DFT results

Q: What does PBEsol ΔSCF on r2SCAN+rVV10 geometries give for a Br atom (bonded to Si; accepting an H bond from O; one of 3 alike) of intact adsorbed SiBr4 on non-crystalline HfO₂ carrying 6.7 OH per nm² of surface (areal coverage of 0.84 per square nanometer) (remark: its lab check passed, but had no case like this; one small patch, and a learned potential made the glass; at best metastable, as a reacted form is lower)?
A: The BE(Br 3d5/2) relative to E_vac of the surface prior to adsorption (single-line experimental calibration) is 73.04 eV.